DFT results

[r2SCAN ΔSCF] alpha-quartz SiO2 (P3221, #154), platinum in an interstitial position (Pt_i), charge 0, atom: O with 2 Si at 1.64 to 1.80 Å and 1 Pt at 2.01 Å, 2.0 Å from the defect (remark: such values missed their lab check): O 1s core-level shift relative to the perfect crystal = -0.02 eV, O 1s initial-state CLS vs. defect-free bulk = 0.75 eV, screening contribution to the O 1s binding-energy shift with respect to the pristine crystal = -0.77 eV
[RPBE ΔSCF on r2SCAN+rVV10 geometries] clean (111) surface of rhodium, O atom (in C10H10Co2O4; bonded to C, and to Rh of the surface) of reacted dicobalt hexacarbonyl tert-butylacetylene (split into C10H10Co2O4 (on Rh) and 2 × CO (on Rh)), coverage 1.01 per nm² (remark: not checked against measurements; other products may be lower): core-level O 1s binding-energy shift (relative to O bonded to C in gaseous CCTBA, after adding the adsorbate-free surface's work function) = -3.57 eV
[PBEsol ΔSCF on r2SCAN geometries] amorphous SiO2 between Mo(110) electrodes with 1.8 more O per nm², O atom (bonded to 2 Si at 1.62 to 1.66 Å with an angle of 123°; 3.6 Å into the amorphous SiO2 from the electrode's outer plane) in a stack (remark: atoms' shifts narrowly missed their lab check; one small model of the interface; the stack has a lower, rebuilt form; the shift's zero is unsure by a few tenths of an eV): O 1s core-level shift with respect to the mean binding energy in a-SiO2 3–5.5 Å from the metal = -0.44 eV, initial-state component of the O 1s BE shift (vs. mean BE 3–5.5 Å from the metal in a-SiO2) = 0.11 eV, final-state part of the O 1s CLS (vs. a-SiO2 mean, 3–5.5 Å from the metal) = -0.55 eV
[PBEsol ΔSCF on r2SCAN+rVV10 geometries] bare Ru(0001), O atom (bonded to H and C) of intact adsorbed acetic acid, coverage 0.99 per nm² (remark: not checked against measurements): XPS chemical shift of O 1s vs. O bonded to H and C in the free AcOH molecule, corrected by adding the adsorbate-free surface's work function = -1.90 eV
[r2SCAN ΔSCF] a-InGaZnO4 (low density, 5.53 g/cc), O atom (neighbours Ga at 1.83 Å (which has 4 O), Zn at 1.93 Å (4 O), Zn at 1.94 Å (4 O); 2.43 Å from the defect) at interstitial H (charge -1; as H on metal; nearest metals Ga at 1.6 Å, In at 2.5 Å, In at 2.5 Å, Zn at 2.6 Å and Ga at 2.6 Å) (remark: not checked against measurements; a learned potential made the glass; usually not the lowest form at this charge; without the cell's charged background, about 0.2 eV higher per unit of positive charge): O 1s BE shift vs. mean O BE of the defect-free film = -0.63 eV
[r2SCAN ΔSCF] amorphous phase of In-Ga-Zn-O with 2:1:1 cation stoichiometry, O atom (neighbours Ga at 1.86 Å (which has 4 O), Ga at 1.90 Å (4 O), In at 2.26 Å (6 O); 2.5 Å from the defect) at interstitial H (charge -1; as H on metal; nearest metals Ga at 1.7 Å, Ga at 1.7 Å, Ga at 2.8 Å, Ga at 3.1 Å and Zn at 3.3 Å) (remark: not checked against measurements; a learned potential made the glass; usually not the lowest form at this charge; without the cell's charged background, about 0.2 eV higher per unit of positive charge): O 1s BE shift vs. mean O BE of the defect-free film = -0.04 eV
[r2SCAN ΔSCF on r2SCAN+rVV10 geometries] bare RuAl(110) surface, O atom (in O3Ru; bonded to Ru) of reacted RuO4 (split into O2Ru (on Al and Ru) and 2 × O (on Al and Ru)), coverage 1.00 per nm² (remark: not checked against measurements; other products may be lower): ΔE_B(O 1s) relative to Ru-bonded O in RuO4 gas with the surface's pre-adsorption work function added = -5.37 eV, O 1s BE shift, initial-state part (adsorbate-free surface WF added, reference: O bonded to Ru in gas-phase RuO4) = -1.79 eV, final-state relaxation contribution to the O 1s chemical shift from oxygen bonded to ruthenium in the free RuO4 molecule, vacuum-referenced by adding the adsorbate-free surface's work function = -3.58 eV
[HSE06 ΔSCF] SiO2 on polar 4H-SiC surfaces, O atom (bonded to 1 C at 1.21 Å; bonded to the added C; 3.4 Å into the amorphous SiO2 from the interface at the C face (000-1) of 4H-SiC) at interstitial C (charge 0; 2.2 Å into the amorphous SiO2 from the interface at the C face (000-1) of 4H-SiC) in a stack (remark: atoms' shifts narrowly missed their lab check; one small model of the interface; atoms move off their sites): O 1s chemical shift from the average binding energy in the bulk-like region of the amorphous SiO2 in the absence of the defect = -0.84 eV